{"formula": "WAl₅", "sg": "P6₃22", "case": "jump of one matrix aluminum atom into an adjacent vacant aluminum site, 2.74 Å jump with fractional vector 0, -0.33, 0.25, from the 2d Al site to the 6g Al site", "xc": "PBEsol + a wind-force scattering model", "remark": "the same calculation in r2SCAN missed its lab check; the calculated sign isn't robust; its sign is often wrong in transition metals", "wind effective valence times resistivity, K, with the current parallel to the atomic jump (negative sign for a wind force along the electron flow) [μΩ-cm]": 0.000}
{"formula": "amorphous SiO₂ with 4.1 OH/nm²", "case": "reaction O-H* + Ru(tmm)(CO)3 → O-Ru(CO)3(tmm·H)* (Ru(tmm)(CO)3 = tricarbonyl(trimethylenemethane)ruthenium) at a full inhibitor layer of 1,3-dimethylimidazol-2-ylidene (bound by IMe + H* → C5H9N2*; 0.7 per nm²), 1.45 nm² cell, gas at 10 Pa", "xc": "transition-state theory on optB88-vdW//r²SCAN+rVV10", "remark": "not checked against measurements; one patch of a glass that a learned potential made; the slab has a lower form; with estimated vibrations", "activation energy of the reaction from the adsorbed state, from the local Arrhenius slope at 250 °C [eV]": 1.17, "log10 of the rate constant from the adsorbed state in s⁻¹ at 250 °C": 0.7, "log10(k_rev/s⁻¹) at 250 °C": 3.4, "log10(r_fwd / s⁻¹) per site at 250 °C, reverse reaction neglected": -5.1}
{"formula": "organosilicate glass (SiCOH) with two methyl groups to three Si (modelled as Si27C18O45H54)", "case": "one N2 molecule, at one cell's bottleneck, centred 2.03 Å from the nearest atom of the undisturbed glass, closest contact N to H 2.57 Å", "xc": "PBE0-D3(BJ) on r²SCAN+rVV10 geometries", "remark": "not checked against measurements; the glass is a bond-switching model; what the saddle joins is unconfirmed; one of the path's saddles is unconfirmed, so the barrier may be too low; the top is approximate, as no saddle converged", "E_a for permeation (highest transition state on the easiest route through the glass vs. the free gas) [eV]": 0.03, "diffusion barrier (highest point on the lowest-barrier path through the glass, relative to the lowest-energy site) [eV]": 0.25}
{"formula": "bixbyite indium(III) oxide", "sg": "Ia-3", "case": "Cuᵢ migration, path: the lowest for long-range travel, charge +2", "xc": "HSE06", "remark": "not checked against measurements", "diffusion energy barrier [eV]": 0.27}
{"formula": "low-density amorphous InGaZnO₄ (5.24 g/cm³)", "case": "O atom (bonded to 2 In and 2 Zn; 3.74 Å from the defect) at an O vacancy holding two H (charge 0; as two H on metals; the missing O was bonded to 2 In and 2 Zn; nearest metals In at 1.9 Å, In at 2.2 Å, Zn at 2.3 Å, Zn at 2.3 Å and Ga at 3.4 Å)", "xc": "LAK on r²SCAN geometries", "remark": "such values missed their lab check; a learned potential made the glass", "oxygen-17 quadrupolar coupling C_Q [MHz]": 1.77}
{"formula": "gaseous TaCl4(StBu)", "case": "name: (tert-butanethiolato)tetrachlorotantalum", "xc": "binary-encounter-Bethe (BEB) theory on Hartree-Fock orbitals with an ωB97M-V threshold", "remark": "not checked against measurements; Hartree-Fock's electronic state may differ from DFT's", "total electron impact ionisation cross-section at 70 eV [Å²]": 28.9, "total electron impact ionisation cross-section at 100 eV [Å²]": 28.0, "total electron impact ionisation cross-section at 200 eV [Å²]": 22.0, "total electron impact ionisation cross-section at 500 eV [Å²]": 12.7, "total electron impact ionisation cross-section at 1000 eV [Å²]": 7.68}
{"formula": "the gas-phase dissociative ionization e⁻ + CHF2 → CF2⁺ + H + 2 e⁻", "xc": "PBE0-D3(BJ)//ωB97X-D3(BJ)", "remark": "not checked against measurements", "E_th (thermochemical, 0 K) [eV]": 14.02}
{"formula": "the transition state of the gas-phase reaction Si(CH3)3(OCH3) + Si(NH2)4 → Si(CH3)3(NH2) + Si(NH2)3(OCH3)", "case": "singlet path; second reactant: a molecular model of an amino group; surface modeled: silicon nitride", "xc": "ωB97X-D3(BJ)", "d(Si–O) of the forming bond [Å]": 1.98, "forming-bond Si-O Mayer BO": 0.47}
{"formula": "the reaction BBB* → B2* + B* on Rh(211)", "xc": "harmonic transition-state theory on rev-vdW-DF2", "remark": "this method missed its lab check on barriers; the surface itself rearranges; the saddle has no imaginary mode on a rigid slab", "decadic logarithm of the forward rate coefficient in s⁻¹ at 200 °C": 10.5, "decadic logarithm of the forward rate coefficient in s⁻¹ at 300 °C": 10.9, "decadic logarithm of the forward rate coefficient in s⁻¹ at 400 °C": 11.2}
{"formula": "the reaction MoOCl4* + SiH3* → MoOCl3* + SiH3Cl* on Si-terminated tetragonal MoSi2(112)", "xc": "harmonic transition-state theory on rev-vdW-DF2", "remark": "this method missed its lab check on barriers; the surface itself rearranges; the path may rise further; only an estimate, as no saddle converged", "log10 of the site-normalized forward rate constant in s⁻¹ at unit coverages, 200 °C": 6.2, "log10 of the site-normalized forward rate constant in s⁻¹ at unit coverages, 300 °C": 7.1, "log10 of the site-normalized forward rate constant in s⁻¹ at unit coverages, 400 °C": 7.7}
{"formula": "gas-phase dissociation AlMe3(NCMe) → AlMe3 + MeCN", "case": "NCMe: acetonitrile", "xc": "CCSD(T)//ωB97X-D3(BJ)", "remark": "not checked against measurements", "bond dissociation energy (BDE) at 0 K [eV]": 0.73}
{"formula": "bare β-Si3N4(0001)", "case": "C atom (in C3H9Si; bonded to 3 H and Si; C-Si 1.87 Å) of the adsorbed product of the step SiMe3(NMe2) → SiMe3* + NMe2*, coverage 0.67 per nm²", "xc": "HSE06 ΔSCF on r²SCAN+rVV10 geometries", "remark": "its lab check passed, but had no case like this; the surface is metastable, as it has a lower form; the product may have lower forms", "binding energy E_b of the carbon 1s level with respect to the vacuum level of the surface without adsorbates (calibrated to one measured line) [eV]": 289.78}
{"formula": "Si₄O₅N₂-on-silicon system with (001) substrate orientation", "case": "Si atom (bonded to 3 N at 1.73 to 1.83 Å and 1 Si at 2.35 Å; 1.4 Å into the amorphous Si4O5N2 from the interface) in a stack", "xc": "HSE06 ΔSCF", "remark": "atoms' shifts narrowly missed their lab check; one small model of the interface; the frozen core made Si's shifts 12% too large in test molecules; includes this model's interface dipole", "Si 2p core-level shift with respect to the mean binding energy in the silicon interior [eV]": 2.53}
{"formula": "[IrCl₄(H₂O)₂] dissolved in water", "case": "octahedral, doublet", "xc": "B3LYP-D4/C-PCM with no outer waters", "O–H bond length for the most positively charged H [Å]": 0.975, "zero-point energy (ZPE) [kJ/mol]": 147.3, "iridium coordination number (CN)": 6}
{"formula": "Al at the Σ5 (001) twist grain boundary in fcc Cu", "case": "one solute atom per 0.64 nm²", "xc": "PBEsol", "remark": "the same calculation in r2SCAN missed its lab check", "min E_seg vs. substitutional solute in bulk Cu (E_seg < 0: segregation favored) [eV]": -0.13}
{"formula": "reaction Ru(EtCp)(dmpd)* + O* → Ru(cyclo[C(CH2CH2)CHCHCHCH])(dmpd)* + OH* on Ru(10-11)", "case": "dmpd: 2,4-dimethylpentadienyl", "xc": "rev-vdW-DF2", "remark": "this method puts whole depositions too far uphill", "reaction energy with each species adsorbed separately [eV]": -2.93}
{"formula": "amorphous In-Ga-Zn-O (In:Ga:Zn = 1:4:1)", "case": "Ga atom (bonded to 4 O; 3.97 Å from the defect) at interstitial H (charge +1; as a hydroxyl; nearest metals Ga at 2.5 Å, Ga at 2.5 Å, Ga at 2.7 Å, Ga at 2.7 Å and Ga at 2.8 Å)", "xc": "r2SCAN", "remark": "such values missed their lab check; a learned potential made the glass", "⁷¹Ga quadrupole coupling constant (C_Q) [MHz]": 14.7, "η (EFG)": 0.52}
{"formula": "a free-standing (100) film of 6 cation layers cut from monoclinic (P21/c) HfO2", "case": "with 1 H2O taken up on each face per 27 Å² cell", "xc": "r²SCAN on r²SCAN+rVV10 geometries", "remark": "not checked against measurements; sensitive to the arrangement of H", "absolute vacuum-level difference between the two surfaces [eV]": 0.00}
{"formula": "F-terminated bixbyite Y₂O₃(111) (3.1 F nm⁻²)", "case": "reaction Y* + 3 F* → Y vacancy + YF3(g) at a top Y atom (originally bonded to 3 O and 3 F), 1.94 nm² cell", "xc": "r²SCAN+rVV10", "remark": "not checked against measurements", "etch product desorption energy [eV]": 8.74}
{"formula": "NH₂O⁻-mediated Si–O bond scission in aqueous Si(CH₃)₃-OSi(OH)₃ (a molecular model of a silylated oxide or low-dielectric-constant film)", "case": "3 further explicit waters, etchant at 1 mol/L, associative path", "xc": "ωB97M-V/C-PCM//B3LYP-D4", "remark": "this method missed its lab check", "activation free energy at 25 °C (largest rise from the reactants or any earlier minimum) [kJ/mol]": 106.1, "log10 k (Eyring, per bond, k in s⁻¹, 25 °C, 1 M etchant)": -5.8}
{"formula": "Ir–SiH₃ bond cleavage in gas-phase Ir(SiH₃)", "xc": "r²SCAN-D4//ωB97X-D3(BJ)", "remark": "not checked against measurements", "bond dissociation energy (BDE) at 0 K [eV]": 3.14}
{"formula": "amorphous In-Ga-Zn-O (In:Ga:Zn = 10:1:1)", "case": "O atom (bonded to 4 In; to 3 In without the defect; 3.06 Å from the defect) at interstitial H (charge -1; as H on metal; nearest metals In at 1.8 Å, In at 2.0 Å, Ga at 3.2 Å, In at 3.3 Å and Zn at 3.5 Å)", "xc": "r2SCAN", "remark": "such values missed their lab check; a learned potential made the glass; usually not the lowest form at this charge", "oxygen-17 quadrupolar coupling C_Q [MHz]": 2.33, "η (EFG)": 0.42}
{"formula": "amorphous In-Ga-Zn-O (In:Ga:Zn = 1:3:6)", "case": "O atom (bonded to 1 Ga and 3 Zn; 2.84 Å from the defect) at an O vacancy (charge 0; the missing O was bonded to 1 In, 2 Ga and 1 Zn; nearest metals Ga at 1.6 Å, Ga at 1.7 Å, Zn at 1.8 Å, In at 2.8 Å and Ga at 3.2 Å)", "xc": "r2SCAN", "remark": "not checked against measurements; a learned potential made the glass; with the core hole its sign may differ", "initial-state chemical shift of the O 1s binding energy from its mean in the defect-free film [eV]": 0.59, "initial-state contribution to the O 1s binding energy shift, referenced to the same atom with no defect present [eV]": -0.05}
{"formula": "hydrolytic cleavage of the silicon–nitrogen bond of the SiBN model compound Si(NH₂)₃-NHBH₂ facilitated by aqueous H₃PO₄", "case": "3 further explicit waters, etchant at 1 mol/L", "xc": "PBE0-D3(BJ)/SMD//B3LYP-D4", "remark": "this method missed its lab check", "reactant-complex free energy at 25 °C, referenced to the free reactants [kJ/mol]": -18.5, "free energy of the product complex with respect to the isolated reactants at 25 °C [kJ/mol]": -100.1}